When Zn on Al's site next to Zn on Al's site in alpha-Al2O3 (space group R-3c) (charge -1, spin 1/2, about C1 symmetry, nucleus: Al with 6 O at 1.86 to 1.97 Å, 1.86 Å from the atom with the most spin) is calculated with PBEsol on HSE06 geometries (remark: HSE06, which gave the structure, may spread the hole too far), the ²⁷Al CQ is -1.26 MHz and the spin density integrated over the atom's Voronoi cell is -0.001 electrons.

We ran PBEsol on HSE06 geometries on Sc on Al's site next to Si on Al's site in wurtzite AlN (space group P63mc) (charge 0, spin 1/2, about C1 symmetry, nucleus: Al with 4 N at 1.86 to 1.91 Å, 5.29 Å from the atom with the most spin) and found that its ²⁷Al CQ is 2.12 MHz and its spin density integrated over the atom's Voronoi cell is 0.013 electrons.